Computed values

| Formula | Space group | System | Functional | Remark | Log10 of Li's tracer diffusion coefficient (or its upper limit) at 600 K with 2% of its sites empty, in dynamics under a universal potential [cm²/s] | Log10 of Li's ionic conductivity (or its upper limit) at 600 K with 2% of its sites empty, in dynamics under a universal potential [S/cm] |
|---|---|---|---|---|---|---|
| Cs2Li3TlO4 | Ibam | element: Li, temperature: 600, vacancies: 2 | PET-MAD, by classical dynamics | an upper limit | -7.91 | -3.19 |